Calculated properties

With r2SCAN meta-GGA, we obtain for the (110) surface of Cs2Pd3S4 (Fmmm) (8.1 Å film) (remark: doubtful: a missing or small moment may come from starting with too little spin, or none) a WF of 4.26 eV.